In5GaP5Sb (space group P3m1), Se substituting for P (site 3 of 5), 20% Se / PBEsol (remark: doubtful) / net spin moment of the cell 0.000 μB / largest spin moment on one atom 0.000 μB